Calculated properties

Task: estimate the HISS result for a Si dangling bond (backed by three O) with added Br near the interface of SiO2 on Si(110) (4.3 Å into the amorphous SiO2 from interface 2) (remark: one site in one model; the site was built around H, so may be tight; a lower structure may be missing; not checked against measurements).
Answer: detachment energy of bromine as a free atom, with the charge state staying at 0 3.89 eV, energy required to remove Br as a free atom with EF at the top of the Si valence band 2.80 eV, energy gained on binding a free bromine atom when the Fermi level lies at silicon mid-gap 3.51 eV and dissociation energy to release a free Br atom with the Fermi level at the CBM of Si (positive if bound) 3.89 eV